Calculated properties

crystal, symmetry, functional, density of states within about 0.4 eV of the Fermi energy [states/eV per atom]
Ga6N2PAs3, P1, DFT-LDA, 0.075
Ge4MgPd3Sr2, "C222, #21", r2SCAN+SOC, 0.455